Computed values

EuCm3(PO4)4 [Cm] by r2SCAN shifted to the HSE06 gap => direct absorption onset at α = 1 μm⁻¹ 2.92 eV, calculated onset energy in excess of the band gap E_g 0.02 eV, direct absorption onset at α = 10 μm⁻¹ 2.99 eV, optical absorption coefficient for vertical transitions at a wavelength of 589 nm 0.00 per μm, photovoltaic efficiency limit of a 0.5 μm film from direct optical transitions 5.1 %
post-aragonite BaCO3 by r2SCAN shifted to the HSE06 gap => direct absorption onset at α = 1 μm⁻¹ 6.77 eV, calculated onset energy in excess of the band gap E_g 0.30 eV, direct absorption onset at α = 10 μm⁻¹ 7.22 eV, optical absorption coefficient for vertical transitions at a wavelength of 589 nm 0.00 per μm, photovoltaic efficiency limit of a 0.5 μm film from direct optical transitions 0.0 %
FeOF [P4_12_12] by r2SCAN+U shifted to the HSE06 gap => direct absorption onset at α = 1 μm⁻¹ 3.68 eV, calculated onset energy in excess of the band gap E_g 0.13 eV, direct absorption onset at α = 10 μm⁻¹ 3.82 eV, optical absorption coefficient for vertical transitions at a wavelength of 589 nm 0.00 per μm, photovoltaic efficiency limit of a 0.5 μm film from direct optical transitions 0.7 %
C10H10Cl2HgN6O2 [P-1] by r2SCAN+rVV10 shifted to the HSE06 gap => direct absorption onset at α = 1 μm⁻¹ 3.77 eV, calculated onset energy in excess of the band gap E_g 0.26 eV, direct absorption onset at α = 10 μm⁻¹ 4.59 eV, optical absorption coefficient for vertical transitions at a wavelength of 589 nm 0.00 per μm, photovoltaic efficiency limit of a 0.5 μm film from direct optical transitions 0.5 %
BeMgLiH5 [C2/c] by r2SCAN shifted to the HSE06 gap => direct absorption onset at α = 1 μm⁻¹ 5.90 eV, calculated onset energy in excess of the band gap E_g 0.98 eV, direct absorption onset at α = 10 μm⁻¹ 6.55 eV, optical absorption coefficient for vertical transitions at a wavelength of 589 nm 0.00 per μm, photovoltaic efficiency limit of a 0.5 μm film from direct optical transitions 0.0 %
BaGeO3 [P-1] by r2SCAN shifted to the HSE06 gap => direct absorption onset at α = 1 μm⁻¹ 5.48 eV, calculated onset energy in excess of the band gap E_g 0.30 eV, direct absorption onset at α = 10 μm⁻¹ 6.37 eV, optical absorption coefficient for vertical transitions at a wavelength of 589 nm 0.00 per μm, photovoltaic efficiency limit of a 0.5 μm film from direct optical transitions 0.0 %
Zn2RbAsH2 [Cmcm] by r2SCAN shifted to the HSE06 gap => direct absorption onset at α = 1 μm⁻¹ 3.23 eV, calculated onset energy in excess of the band gap E_g 0.62 eV, direct absorption onset at α = 10 μm⁻¹ 3.78 eV, optical absorption coefficient for vertical transitions at a wavelength of 589 nm 0.00 per μm, photovoltaic efficiency limit of a 0.5 μm film from direct optical transitions 2.9 %
Al2C3N6 [R-3c] by r2SCAN shifted to the HSE06 gap => direct absorption onset at α = 1 μm⁻¹ 4.74 eV, calculated onset energy in excess of the band gap E_g 0.56 eV, direct absorption onset at α = 10 μm⁻¹ 5.36 eV, optical absorption coefficient for vertical transitions at a wavelength of 589 nm 0.00 per μm, photovoltaic efficiency limit of a 0.5 μm film from direct optical transitions 0.0 %
C14H13N3O6 [P21] by r2SCAN+rVV10 shifted to the HSE06 gap => direct absorption onset at α = 1 μm⁻¹ 3.32 eV, calculated onset energy in excess of the band gap E_g 0.31 eV, direct absorption onset at α = 10 μm⁻¹ 4.26 eV, optical absorption coefficient for vertical transitions at a wavelength of 589 nm 0.00 per μm, photovoltaic efficiency limit of a 0.5 μm film from direct optical transitions 2.1 %
C9H15NO7S [P1] by r2SCAN+rVV10 shifted to the HSE06 gap => direct absorption onset at α = 1 μm⁻¹ 7.19 eV, calculated onset energy in excess of the band gap E_g 0.27 eV, direct absorption onset at α = 10 μm⁻¹ 8.78 eV, optical absorption coefficient for vertical transitions at a wavelength of 589 nm 0.00 per μm, photovoltaic efficiency limit of a 0.5 μm film from direct optical transitions 0.0 %
ZnTa2O6 [Imm2] by r2SCAN shifted to the HSE06 gap => direct absorption onset at α = 1 μm⁻¹ 4.82 eV, calculated onset energy in excess of the band gap E_g 0.36 eV, direct absorption onset at α = 10 μm⁻¹ 5.07 eV, optical absorption coefficient for vertical transitions at a wavelength of 589 nm 0.00 per μm, photovoltaic efficiency limit of a 0.5 μm film from direct optical transitions 0.0 %
FrLiZnS2 [I-4m2] by r2SCAN shifted to the HSE06 gap => direct absorption onset at α = 1 μm⁻¹ 3.46 eV, calculated onset energy in excess of the band gap E_g 0.02 eV, direct absorption onset at α = 10 μm⁻¹ 4.32 eV, optical absorption coefficient for vertical transitions at a wavelength of 589 nm 0.00 per μm, photovoltaic efficiency limit of a 0.5 μm film from direct optical transitions 1.4 %
PbTaF7 [P21/m] by r2SCAN shifted to the HSE06 gap+SOC => direct absorption onset at α = 1 μm⁻¹ 6.75 eV, calculated onset energy in excess of the band gap E_g 0.33 eV, direct absorption onset at α = 10 μm⁻¹ 6.75 eV, optical absorption coefficient for vertical transitions at a wavelength of 589 nm 0.00 per μm, photovoltaic efficiency limit of a 0.5 μm film from direct optical transitions 0.0 %
C13H9IN2O6 [P-1] by r2SCAN+rVV10 shifted to the HSE06 gap => direct absorption onset at α = 1 μm⁻¹ 3.74 eV, calculated onset energy in excess of the band gap E_g 0.66 eV, direct absorption onset at α = 10 μm⁻¹ 3.93 eV, optical absorption coefficient for vertical transitions at a wavelength of 589 nm 0.00 per μm, photovoltaic efficiency limit of a 0.5 μm film from direct optical transitions 1.4 %
CoMgKH6 [P312] by r2SCAN shifted to the HSE06 gap => direct absorption onset at α = 1 μm⁻¹ 4.63 eV, calculated onset energy in excess of the band gap E_g 0.36 eV, direct absorption onset at α = 10 μm⁻¹ 5.97 eV, optical absorption coefficient for vertical transitions at a wavelength of 589 nm 0.00 per μm, photovoltaic efficiency limit of a 0.5 μm film from direct optical transitions 0.0 %
NiRaF4 [Cmc2_1] by r2SCAN+U shifted to the HSE06 gap => direct absorption onset at α = 1 μm⁻¹ 6.28 eV, calculated onset energy in excess of the band gap E_g 0.17 eV, direct absorption onset at α = 10 μm⁻¹ 6.85 eV, optical absorption coefficient for vertical transitions at a wavelength of 589 nm 0.00 per μm, photovoltaic efficiency limit of a 0.5 μm film from direct optical transitions 0.0 %